First-principles data

* Cs₂SnGeBr₆ (P4/mmm): PET-OMat-S (machine-learned potential) bulk modulus 21 GPa
* HZO (HfZrO₄) (P4̄m2), substitutional Bi on the Hf site, with 25% bismuth: DFT-PBE net spin moment of the cell 1 μB, largest spin moment on one atom 0.202 μB
* gallium(II) telluride (GaTe) (I4/mcm): DFT-PBE density 5.723 g/cm³, mean distance to the nearest neighbour 2.853 Å, lattice constant a 8.241 Å, lattice constant c 6.745 Å, mean distance from Ga to its 4 nearest neighbours 3.050 Å [lab value: GaTe (monoclinic, C2/m): density 5.44 g/cm³]
* Ge₂STe (Cm), neutral Ge self-interstitial, supercell size: 36 atoms: DFT-PBE largest shift of a host atom 1.500 Å
* ZrTiSiGe (P21/m): DFT-PBEsol volume 16 Å³ per atom
* TaZrN, film, in (100) orientation,, roughly 8 Å in thickness, outermost Zr sites occupied by Hf: DFT-PBEsol calculated band gap 0.0 eV
* Mn₂Co₂₁B₆ (Fm3̄m), neutral Mn antisite on the Co site (14-fold site), relative to the pure elements, supercell of 29 atoms: MACE-MPA-0 (machine-learned potential) formation energy 0.0 eV
* theta-aluminum oxide(100) surface, film thickness 11.6 Å: HSE06@PBE ionization potential 8.3 eV